| Formula | Symmetry | System | Method | Remark | Result | experimental value |
|---|---|---|---|---|---|---|
| α-Ce(SO$_4$)$_2$·4H$_2$O | - | - | r2SCAN + SOC | The undoped crystal's own electrons and holes change the coefficient by 10 μV/K or more up to 10¹⁸ per cm³ at 900 K, and the second set's often at heavier doping and lower temperature too. Those values hang on the gap, and on giving electrons and holes the same relaxation time. r2SCAN usually makes a gap too narrow. HSE06 gives these bands a gap of 2.56 eV; The holes are so heavy that they may hop rather than move in bands, which the calculation assumes | undoped Seebeck coefficient α at 900 K (scattering rate ∝ DOS) 808 μV/K | - |
| cobalt thiogallate | #82 | - | r2SCAN and PBEsol+U | - | highest polar longitudinal optical phonon frequency 385 1/cm | - |
| Ba$_2$ZnAs$_2$ | #72 | - | r2SCAN + SOC | The undoped crystal's own electrons and holes change the coefficient by 10 μV/K or more up to 10¹⁹ per cm³ at 900 K, and the second set's often at heavier doping and lower temperature too. Those values hang on the gap, and on giving electrons and holes the same relaxation time. r2SCAN usually makes a gap too narrow. HSE06 gives these bands a gap of 1.11 eV | undoped Seebeck coefficient α at 600 K (scattering rate ∝ DOS) -580 μV/K; undoped Seebeck coefficient α at 900 K (scattering rate ∝ DOS) -335 μV/K | - |
| silver diphosphide | #14 | valence-band holes | HSE06 + SOC | - | maximum S²σ/τ at 300 K 7.5 ×10¹⁰ W/(m K² s); maximum S²σ/τ at 600 K 25 ×10¹⁰ W/(m K² s); maximum S²σ/τ at 900 K 45 ×10¹⁰ W/(m K² s) | - |
| diantimony triselenide | #14 | - | r2SCAN+rVV10 | - | phonon cutoff frequency 234 1/cm; average phonon wavenumber 121 1/cm; Debye characteristic temperature from the first moment of the phonon spectrum 231 K; largest frequency gap in the phonon band structure 26 1/cm; vibrational energy at 0 K 22.4 meV/atom; specific heat c$_v$ at 298 K 0.251 kJ/(kg K) | Sb2Se3 (phase not stated): Debye temperature 240 K (80 K) |
| LaYSe$_3$ | #62 | temperature: 300 K | r2SCAN+rVV10 | - | cubic force at classical thermal amplitudes (% of harmonic) 16; percent 4-phonon contribution to τ⁻¹ of heat-carrying phonons 6; percentage contribution of tunneling to thermal conductivity 11 | - |
| orthorhombic calcium bismuth tantalate | - | temperature: 300 K | DFT (r2SCAN) | - | frequency at 50% cumulative lattice thermal conductivity 108 1/cm; frequency at 90% cumulative lattice thermal conductivity 436 1/cm | - |
| BaTe3O7 | P21/c | - | DFT (r2SCAN) | - | avg. on-site spring constant k of Ba 60 N/m; avg. on-site spring constant k of Te 435 N/m; avg. on-site spring constant k of O 195 N/m | - |
| SrGaAlSe4 | No. 125 | - | r2SCAN+rVV10 | - | mean atomic volume 26.5 A^3/atom | - |
| K2GeF6 | P-3m1 | - | DFT (r2SCAN) | - | specific heat c$_v$ at 298 K 0.711 kJ/(kg K) | - |
| Ba4Te3Se | Cmmm | electrons | r2SCAN + SOC | - | thermopower at 300 K for a doping level of 1e+18 cm⁻³ -491 μV/K; thermopower at 300 K for a doping level of 1e+19 cm⁻³ -296 μV/K; thermopower at 300 K for a doping level of 1e+20 cm⁻³ -122 μV/K; thermopower at 300 K for a doping level of 1e+21 cm⁻³ -32 μV/K | - |
| MgCd$_2$O$_3$ | #9 | valence-band holes | HSE06 + SOC | - | maximum S²σ/τ at 300 K 17 ×10¹⁰ W/(m K² s); maximum S²σ/τ at 600 K 35 ×10¹⁰ W/(m K² s); maximum S²σ/τ at 900 K 43 ×10¹⁰ W/(m K² s) | - |
| CsCl-type ScCo | - | - | DFT (r2SCAN) | - | phonon cutoff frequency 314 1/cm; average phonon wavenumber 193 1/cm; Debye characteristic temperature from the first moment of the phonon spectrum 370 K; largest frequency gap in the phonon band structure 0 1/cm; vibrational energy at 0 K 35.9 meV/atom; specific heat c$_v$ at 298 K 0.445 kJ/(kg K) | Debye temperature 446 K (CsCl type, calorimetric, extrapolated to 0 K) |
| Sr$_3$InP$_3$ | #62 | - | r2SCAN+rVV10 | - | phonon cutoff frequency 317 1/cm; highest zone-centre LO frequency 317 1/cm; average phonon wavenumber 162 1/cm; Debye characteristic temperature from the first moment of the phonon spectrum 310 K; largest frequency gap in the phonon band structure 15 1/cm; vibrational energy at 0 K 30.1 meV/atom | - |
| Mg$_3$Zr$_2$TiN$_6$ | #12 | valence-band holes | HSE06 + SOC | - | thermopower at 600 K for a doping level of 1e+18 cm⁻³ 673 μV/K; thermopower at 600 K for a doping level of 1e+19 cm⁻³ 476 μV/K; thermopower at 600 K for a doping level of 1e+20 cm⁻³ 288 μV/K; thermopower at 600 K for a doping level of 1e+21 cm⁻³ 130 μV/K | - |
| MnAl$_2$Te$_4$ | #121 | - | r2SCAN+rVV10 and PBEsol+U | - | high-frequency dielectric constant ε$_∞$ 7.78; ε$_{ion}$ 2.15; index of refraction (n) 2.79; refractive index anisotropy (Δn) 0.006; reflectivity below the band gap 0.223; electronic contribution to the polarizability 36.2 Å³ per formula unit | - |
| indium(II) selenide | #139 | - | r2SCAN + SOC | The undoped crystal's own electrons and holes change the coefficient by 10 μV/K or more up to 10²⁰ per cm³ at 300 K, up to 10²⁰ at 600 K and up to 10²⁰ at 900 K, and the second set's often at heavier doping and lower temperature too. Those values, of which some even have their sign reversed, hang on the overlap, and on giving electrons and holes the same relaxation time. r2SCAN can close a real gap. HSE06 gives these bands a gap of 0.13 eV | Seebeck coefficient S of the undoped material at 300 K -11 μV/K; Seebeck coefficient S of the undoped material at 600 K -20 μV/K; Seebeck coefficient S of the undoped material at 900 K -27 μV/K | - |
| TlCuPS$_3$ | #14 | valence-band holes | r2SCAN + SOC | The holes are so heavy that they may hop rather than move in bands, which the calculation assumes | thermopower at 900 K for a doping level of 1e+18 cm⁻³ 815 μV/K; thermopower at 900 K for a doping level of 1e+19 cm⁻³ 617 μV/K; thermopower at 900 K for a doping level of 1e+20 cm⁻³ 418 μV/K; thermopower at 900 K for a doping level of 1e+21 cm⁻³ 222 μV/K | - |
| PdGeS3 | C2/m | - | r2SCAN+rVV10 | - | per-axis rms displacement of Pd atoms from equilibrium at 298 K 0.106 angstrom; per-axis rms displacement of Ge atoms from equilibrium at 298 K 0.109 angstrom; per-axis rms displacement of S atoms from equilibrium at 298 K 0.116 angstrom | - |
| SmBi$_2$O$_4$Cl | #123 | - | DFT (r2SCAN) | 4f levels left out | theoretical VBM–CBM gap 1.78 eV | - |
| BaMg$_5$As$_4$ | #164 | temperature: 300 K | DFT (r2SCAN) | - | upper cut-off frequency enclosing 50% of the integrated spectral thermal conductivity κ(ω) for 100 nm grains 75 1/cm; upper cut-off frequency enclosing 90% of the integrated spectral thermal conductivity κ(ω) for 100 nm grains 186 1/cm | - |
| CaFeOS | #186 | - | r2SCAN and HSE06 | signs depend on the cell's orientation | piezoelectric stress coefficient e$_{15}$ 0.65 C/m2; piezoelectric stress coefficient e$_{31}$ 0.37 C/m2; piezoelectric stress coefficient e$_{33}$ -0.41 C/m2 | - |
| Hf$_7$ZrO$_{16}$ | #119 | free carriers (electrons) | HSE06 + SOC | - | thermopower at 300 K for a doping level of 1e+18 cm⁻³ -575 μV/K; thermopower at 300 K for a doping level of 1e+19 cm⁻³ -378 μV/K; thermopower at 300 K for a doping level of 1e+20 cm⁻³ -192 μV/K; thermopower at 300 K for a doping level of 1e+21 cm⁻³ -70 μV/K | - |
| PdTi$_2$S$_4$ | #12 | - | DFT (r2SCAN) | - | median phonon energy weighted by contribution to the resistivity at 77 K 8.4 meV | - |